DFT results

1. WMo₃N₂ (space group P-4m2), neutral vacancy on the N sublattice (next to 2 Mo and 4 W), vs. pure elements, 24 atoms/cell: DFT-r2SCAN ΔE_f 0.54 eV